Computed values

crystal, space group, case, method, remark, average DOS within approximately ±0.4 eV of the Fermi level [states/eV per atom]
Nb2TaCN2, P-6m2, "neutral missing C atom (V_C), +1.5% biaxial strain in the (0001) plane of the ordered structure, 24-atom supercell", DFT (PBEsol), -, 0.345
VTaTi6C4, Cm, "Ti-site W (W_Ti) (site 4 of 4), substituted fraction x = 1/12", r2SCAN meta-GGA, -, 0.642
NbTa2N3, P-6, -, r2SCAN meta-GGA, doubtful, 0.133
SrAl4, I4/mmm, -, DFT (PBEsol), -, 0.303